Formula, Symmetry, Case, Functional, Remark, Result
cassiterite (SnO2), -, "substitutional ruthenium impurity at the tin site, charge 0, spin 1, about D2h symmetry, nucleus: O with 3 Sn at 2.05 to 2.06 Å, 3.81 Å from the atom with the most spin, mean of 4 alike", DD-PBE0 on HSE06 geometries, -, isotropic hyperfine interaction with the oxygen-17 nucleus -0.86 MHz; electron–nuclear dipolar coupling constant T for ¹⁷O (A∥ = A_iso + 2T) -0.34 MHz; ¹⁷O quadrupolar coupling constant C_Q 6.53 MHz; spin density integrated over the atom's Voronoi cell 0.002 electrons
sapphire (Al2O3), -, "substitutional gallium impurity at the aluminum site paired with a vacant oxygen site, charge -1, spin 1/2, about C1 symmetry, nucleus: O with 4 Al at 1.85 to 2.02 Å, 2.96 Å from the atom with the most spin", DD-PBE0 on HSE06 geometries, -, isotropic hyperfine interaction with the oxygen-17 nucleus -43.6 MHz; electron–nuclear dipolar coupling constant T for ¹⁷O (A∥ = A_iso + 2T) -5.83 MHz; ¹⁷O quadrupolar coupling constant C_Q 2.78 MHz; spin density integrated over the atom's Voronoi cell 0.045 electrons
MgO, -, "substitutional lithium impurity at the magnesium site paired with a substitutional nitrogen impurity at the oxygen site, charge +1, spin 1/2, about C1 symmetry, nucleus: O with 1 N at 1.44 Å, 1 Li at 1.92 Å and 3 Mg at 1.99 to 2.28 Å, 1.44 Å from the atom with the most spin", HSE06 hybrid DFT, this charge is never the stable one, isotropic hyperfine interaction with the oxygen-17 nucleus -14.8 MHz; electron–nuclear dipolar coupling constant T for ¹⁷O (A∥ = A_iso + 2T) -26.8 MHz; ¹⁷O quadrupolar coupling constant C_Q -13.4 MHz; quadrupolar asymmetry parameter η_Q 0.40; spin density integrated over the atom's Voronoi cell 0.141 electrons; integrated s spin density inside the atomic PAW sphere 0.003 electrons
ordered Hf0.5Zr0.5O2, Pc, "substitutional fluorine impurity at the oxygen site paired with a substitutional gallium impurity at the hafnium site, polar orthorhombic phase, Hf and Zr in alternate (001) planes, charge +1, spin 1/2, on the O site with 2 Hf and 1 Zr at a mean 2.11 Å, about C1 symmetry, nucleus: O with 1 Hf at 2.05 Å and 2 Zr at 2.05 to 2.17 Å, 2.76 Å from the atom with the most spin", r2SCAN on HSE06 geometries, "a lower, rearranged state exists; in a test radical the isotropic part was over 25% off the all-electron value", isotropic hyperfine interaction with the oxygen-17 nucleus -8.99 MHz; electron–nuclear dipolar coupling constant T for ¹⁷O (A∥ = A_iso + 2T) -7.04 MHz
zircon-type HfSiO4, -, "substitutional fluorine impurity at the oxygen site paired with a substitutional nitrogen impurity at the oxygen site, charge +1, spin 1/2, about Cs symmetry, nucleus: O with 1 Si at 1.63 Å and 2 Hf at 2.11 to 2.29 Å, 2.76 Å from the atom with the most spin, mean of 2 alike", PBEsol on HSE06 geometries, -, isotropic hyperfine interaction with the oxygen-17 nucleus -8.98 MHz; electron–nuclear dipolar coupling constant T for ¹⁷O (A∥ = A_iso + 2T) -5.85 MHz; spin density integrated over the atom's Voronoi cell 0.036 electrons
baddeleyite-type HfO2, -, "substitutional yttrium impurity at the hafnium site paired with lithium in an interstitial position, charge +1, spin 1/2, about C1 symmetry, nucleus: O with 2 Hf at 2.10 to 2.23 Å and 1 Y at 2.28 Å, with the most spin", PBEsol on HSE06 geometries, "a lower, rearranged state exists", isotropic hyperfine interaction with the oxygen-17 nucleus -17.1 MHz; electron–nuclear dipolar coupling constant T for ¹⁷O (A∥ = A_iso + 2T) -66.6 MHz; ¹⁷O quadrupolar coupling constant C_Q -7.32 MHz; spin density integrated over the atom's Voronoi cell 0.455 electrons
monoclinic ZrO2, P21/c, "Rh on Zr's site, charge -2, spin 1/2, about C1 symmetry, nucleus: O with 3 Zr at 2.08 to 2.16 Å, 2.56 Å from the atom with the most spin", HSE06 hybrid DFT, this charge is never the stable one, isotropic hyperfine interaction with the oxygen-17 nucleus -35.9 MHz; electron–nuclear dipolar coupling constant T for ¹⁷O (A∥ = A_iso + 2T) -4.45 MHz; ¹⁷O quadrupolar coupling constant C_Q -0.69 MHz; quadrupolar asymmetry parameter η_Q 0.48; spin density integrated over the atom's Voronoi cell 0.036 electrons; integrated s spin density inside the atomic PAW sphere 0.004 electrons
rutile GeO2, P4_2/mnm, "substitutional arsenic impurity at the germanium site paired with a vacant oxygen site, charge 0, spin 1/2, about Cs symmetry, nucleus: O with 1 As at 1.90 Å and 2 Ge at 1.90 to 1.95 Å, 4.38 Å from the atom with the most spin", r2SCAN on HSE06 geometries, this charge is never the stable one; in a test radical the isotropic part was over 25% off the all-electron value, isotropic hyperfine interaction with the oxygen-17 nucleus -17.6 MHz; electron–nuclear dipolar coupling constant T for ¹⁷O (A∥ = A_iso + 2T) -2.96 MHz